Li3NiCoMnO6 (C2) was studied in BLYP, where its ΔE_f equals -1.7 eV per atom.